At the HISS level, a vacant oxygen site near the boundary between the Al<sub>2</sub>O<sub>3</sub> overlayer and gallium-terminated GaAs(001) (4.7 Å into the amorphous Al2O3 from interface 2, the lower cation-terminated (001) face of GaAs against Al2O3, at a site bonded to 4 Al) (remark: one site in one model; one charge is only metastable; includes a wider rearrangement of the stack; not converged with the cell's size; a lower structure may be missing; the same calculation in HSE06 missed its lab check) shows a transition level above valence band of GaAs (+2/+1) of 1.93 eV.